Computed values

[optB86b-vdW] Co3PdGeSi3 (space group R3) (remark: doubtful: it includes the strain energy of another functional's geometry): formation energy from the elements = -0.40 eV/atom
[r2SCAN+D3(BJ)-ATM] BaCdBO3F (space group P-6): formation energy from the elements = -2.70 eV/atom
[rVV10] Sn2TeSe2S4 (space group C2): formation energy from the elements = -0.29 eV/atom
[r²SCAN] WAs2 (space group P6422): formation energy from the elements = 0.46 eV/atom
[r²SCAN] ordered Hg0.4Zn0.6Se0.8Te0.2 (space group R3m): formation energy from the elements = -0.54 eV/atom
[HSE] SrCaMgS3 (space group C2/c): formation energy from the elements = -2.01 eV/atom
[GGA-PBEsol] AgNi2Ga (space group P4/mmm): formation energy from the elements = -0.13 eV/atom
[SCAN+rVV10] In2Ga4P3As3 (space group P3m1) (remark: doubtful: it includes the strain energy of another functional's geometry): formation energy from the elements = -0.33 eV/atom
[r2SCAN+D3(BJ)] pyrochlore Lu2Hf2O7 (space group Fd-3m): formation energy from the elements = -3.80 eV/atom
[RPA@r2SCAN] Ni4GeSi (space group P4/mmm) (remark: doubtful: it includes the strain energy of another functional's geometry): formation energy from the elements = -0.18 eV/atom
[r²SCAN] Ba2SrIn2 (space group P-3m1): formation energy from the elements = -0.44 eV/atom
[PET-OMat-S (machine-learned potential)] In2Ga2N3As (space group Cm): formation energy from the elements = -0.02 eV/atom
[r2SCAN+SOC] Zr2InC (space group R3m): formation energy from the elements = -0.84 eV/atom
[LAK] ordered In0.6Al0.4P0.4As0.6 (space group Imm2) (remark: doubtful: it includes the strain energy of another functional's geometry): formation energy from the elements = -0.50 eV/atom
[BEEF-vdW] Ti2PtAuIn2 (space group P-6m2): formation energy from the elements = -0.33 eV/atom
[HSE] MoNi2 (space group P6/mmm): formation energy from the elements = 0.12 eV/atom
[r²SCAN] ordered In0.25Ga0.75Sb (space group P-43m): formation energy from the elements = -0.22 eV/atom
[GGA-PBEsol] ScTiRh4Ge4 (space group Cmmm): formation energy from the elements = -0.63 eV/atom
[SG4] Ca4AuZn (space group P4/mmm): formation energy from the elements = -0.30 eV/atom
[PET-OMat-S (machine-learned potential)] Rh2CuAl3 (space group Cmmm): formation energy from the elements = -0.78 eV/atom
[optB88-vdW] SrGaN (space group P4/nmm): formation energy from the elements = -0.81 eV/atom
[AM05] Ti4Pt4In2BiSb (space group I-4): formation energy from the elements = -0.67 eV/atom
[HSE] Ag5Si (space group P-62m): formation energy from the elements = 0.13 eV/atom
[LDA] Ag2CdZn3AlGaS8 (space group P1) (remark: doubtful: it includes the strain energy of another functional's geometry): formation energy from the elements = -0.75 eV/atom
[r²SCAN] Ga6AlP3Sb4 (space group R3m): formation energy from the elements = -0.28 eV/atom
[GGA-PBEsol] Mg3AgCu2 (space group P-3m1): formation energy from the elements = -0.11 eV/atom
[GGA-PBEsol] RuCu (space group P4/nmm): formation energy from the elements = 0.16 eV/atom
[HSE] ordered OsSi0.75Ge0.25 (space group R3): formation energy from the elements = -0.38 eV/atom
[r2SCAN+D3(BJ)] ZrTi2Se6 (space group P-3m1): formation energy from the elements = -1.37 eV/atom
[MACE-MPA-0 (machine-learned potential)] YPdAgGe2 (space group I-4m2): formation energy from the elements = -0.58 eV/atom
[HSE06+D3(BJ)] ordered In1.5Al0.5Se3 (space group Cm): formation energy from the elements = -0.70 eV/atom
[GGA-PBEsol] Mg4ZnHgO6 (space group C2/m): formation energy from the elements = -2.04 eV/atom